Computed values

SnSiGe5C (Pm) | PET-MAD-S 1.6 (machine-learned potential) | V/N: 20.7 Å³ per atom
Li2BaS2 (I4/mmm) | WC | V/N: 19.7 Å³ per atom
LaRhPb3 (I4mm) | PBEsol | V/N: 26.9 Å³ per atom
IrTa2Ti (P42/mmc, #131) | r2SCAN | V/N: 16.5 Å³ per atom
TiAgNaF6 (P312, #149) | HSE06 | V/N: 15.3 Å³ per atom
chalcopyrite InAuTe2 | LAK | V/N: 35.3 Å³ per atom
MgZr2Al (P4/mmm) | PET-OMAD-S (machine-learned potential) | V/N: 20.2 Å³ per atom
Al2AuNb (P4/mmm, #123), +1% isotropic strain within the (100) plane | PET-OMat-S (machine-learned potential) | V/N: 16.5 Å³ per atom
Sn2ZrS4Se2 (P3m1, #156), uniaxially strained by -1.5% along [11-20] | r2SCAN+D3(BJ) | V/N: 23.7 Å³ per atom
InBiTe2 (R-3m) | GAM | V/N: 39.0 Å³ per atom
VRu2Zn (P4/mmm), at 8 GPa | vdW-DF3-opt2 | V/N: 12.9 Å³ per atom
CsNaPo (P4/nmm) | PET-MAD-S 1.6 (machine-learned potential) | V/N: 42.5 Å³ per atom